First-principles data

a mean-field microkinetic model on optB88-vdW//rev-vdW-DF2 (worse than guessing on published processes) run on thermal ALD of Rh on Rh(111) from Rh(CH2CHCH2)(CO)2, then O3, doses: 10 Pa for 2 s then 100 Pa for 10 s, with 5 s purges (remark: this model missed its lab check; depends on steps whose barriers are unknown; the model has no sink for the precursor's carbon, so any that stays limits growth; no growth of Rh, with solid RhO2 favoured; that may be false, as this functional puts deposition too far uphill) finished: net number of Rh atoms deposited per unit area per cycle at 100 °C = 0.00 atoms/nm²
ωB97M-V//r2SCAN+rVV10 run on Zr(NEtMe)4 adsorbed on α-quartz SiO2(0001) with 9.7 geminal silanols per nm², coverage 0.70 per nm², reacted: ZrC12H33N4 (with H from the surface, on O), 1 C-H bond opened and 1 N-H bond formed (remark: the same calculation in r2SCAN+rVV10 missed its lab check; other products may be lower) finished: adsorption energy of the reacted state relative to the gas-phase molecule (negative if exothermic) = -2.20 eV
HSE06 ΔSCF on r2SCAN+rVV10 geometries run on amorphous InGaZnO4 with a surface OH density of 6.9 nm⁻², surface O atom (bonded to H and Ga, and to Ga of the adsorbate; donating an H bond to O; 0.2 Å below the adsorbate-free surface's top heavy atom) beside intact adsorbed GaEt3, 0.86 nm⁻² coverage (remark: its lab check passed, but had no case like this; one small patch, and a learned potential made the glass; the surface is metastable, as it has a lower form) finished: O 1s BE (vs. E_vac of the adsorbate-free surface, one-point calibration to experiment) = 536.70 eV, E_B(O 1s) − E_B(substrate O 1s) = 2.16 eV
detailed balance with unit sticking on optB88-vdW//rev-vdW-DF2 run on SiHI3 on Si-terminated CoSi2(111) (remark: the same calculation in rev-vdW-DF2 missed its lab check on binding energies) finished: log10(k_des/s⁻¹) at 200 °C = 9.5, log10(k_des/s⁻¹) at 300 °C = 10.8, log10(k_des/s⁻¹) at 400 °C = 11.7